Calculated properties

C1 Ge1 Si2 [Cm, monoclinic]; mBEEF; energy of mixing from SiC and SiGe in the P63mc structure 274.4 meV/atom
Ba1 La1 O6 Ru1 Sr1 [R3, rhombohedral]; rev-vdW-DF2 (remark: not the ground state); largest spin moment on one atom 1.949 μB
Cl7 Rb1 Sc2 [Cmmm, orthorhombic], +3% biaxial strain in the (001) plane, other dimensions held; evGW@r2SCAN; calculated smallest direct gap 6.684 eV
wurtzite beryllia; PBEsol; mean lattice thermal conductivity at 300 K 357.5 W/(m K); lattice thermal conductivity across the c axis at 300 K 358.3 W/(m K); lattice thermal conductivity along the c axis at 300 K 356.0 W/(m K); mean lattice thermal conductivity at 300 K with a single isotope of each element 364.9 W/(m K); vs measured: thermal conductivity 270 W/(m K) (ceramic, 323 K, 99.5% BeO), thermal conductivity 370 W/(m K) (bromellite, in the basal plane), thermal conductivity 2.5 W/(cm K) (approximate)
As1 Nb2 P3 Ta2 [Cm, monoclinic]; PET-OMat-S (machine-learned potential); formation energy -0.9 eV/atom
Bi1 Cd1 F1 Sr1 [P4/nmm, tetragonal], +1% uniaxial strain along [110]; r2SCAN+D3(BJ)-ATM; volume 24 Å³/atom
C1 N2 Ta6 [P312, trigonal]; HSE06; volume 13 Å³/atom
ordered Cs0.25K0.75Cl [Cmmm, orthorhombic], +4.5% biaxial strain in the (010) plane, other dimensions held; r2SCAN; lowest optical phonon at the zone centre (negative if imaginary) 43.49 cm⁻¹